Calculated properties

r2SCAN+rVV10 gives an Os adatom on Pt(111) a distance to the nearest Pt atom (at the easiest hop's saddle) of 2.40 Å, a height above the clean surface's outermost atom (at the easiest hop's saddle) of 1.71 Å, a Bader charge (at the easiest hop's saddle) of 0.41 e and a magnitude of its Hirshfeld spin moment (at the easiest hop's saddle) of 2.80 μB.